DFT results

Formula  Space group  Method  Result
CsCu3Se5Tm2  Cmcm  DFT-r2SCAN  electron effective mass for density of states calculations 0.80 m_0; electron effective density of states (Nc) at 300 K 1.8e+19 cm^-3; splitting between the lowest and second-lowest conduction bands 0.00 eV; mh* 1.1 m_0; hole DOS effective mass 1.2 m_0; effective density of states in the valence band at 300 K 3.4e+19 cm^-3
Ag2In2La3  C2/m  DFT-r2SCAN  PDOS(EF) of lanthanum 5d orbitals per eV per atom of La 0.78; PDOS(EF) of lanthanum 4f orbitals per eV per atom of La 0.083; PDOS(EF) of silver 4d orbitals per eV per atom of Ag 0.033; PDOS(EF) of indium 5s orbitals per eV per atom of In 0.019; PDOS(EF) of indium 5p orbitals per eV per atom of In 0.53
Cu3Mn3Te8  R-3m  DFT-r2SCAN  size of the spin moment per manganese atom with spin-orbit interaction included 3.85 μ_B; net μ_spin (SOC) 10.30 μB per formula unit
InScSr  P4/nmm  DFT-r2SCAN  real permittivity ε′ at 633 nm 2.5; Im(ε) at 633 nm 16